Simulation summary

Calculations on the (10-10) surface of Sc3ZnGa3Ge2 (P-62m) (17.6 Å film) with HSE06 yield a work function Φ of 3.41 eV.

Calculations on a (110)-oriented surface of tetragonal RuHf<sub>2</sub> (P4/mmm, No. 123) (6.8 Å thick film) with r²SCAN yield a surface energy γ of 2.09 J/m2.

With PBEsol, we obtain for monoclinic IrTi<sub>2</sub>O<sub>5</sub> (C2/m, No. 12) (remark: doubtful) a volume per atom of 11.4 Å^3/atom.

With r2SCAN+SOC, we obtain for cubic Mo<sub>7</sub>Nb<sub>9</sub> (Pm-3m, No. 221) a density of states within about 0.4 eV of the Fermi energy of 0.750 states/eV per atom.

With PBEsol, we obtain for MgHg2Se2S (P1) a v<sub>t</sub> (polycrystal) of 1.506 km s⁻¹ and a θ<sub>D</sub>^el of 169.3 K.

Calculations on the Rh<sub>Mo</sub> defect in 3R-MoS<sub>2</sub> (R3m, No. 160) (sublattice concentration 1/16) with LDA (remark: doubtful: the moment doesn't fit the electron count, so bands are partly filled on this k-mesh) yield a total spin moment m<sub>s</sub> of the cell of 2.031 Bohr magnetons and a maximum site-projected spin moment of 0.452 Bohr magnetons.

With HISS, we obtain for rhombohedral Sc<sub>8</sub>Ge<sub>3</sub>BiTe<sub>4</sub> (R-3m, No. 166) a density of states within about 0.4 eV of the Fermi energy of 0.179 states/eV per atom.

With GAM, we obtain for a (001)-oriented surface of orthorhombic GaRh<sub>6</sub>Sc<sub>5</sub> (Immm, No. 71) (20.0 Å thick film) (remark: doubtful: it includes the strain energy of another functional's geometry) a surface energy γ of 1.84 J/m2.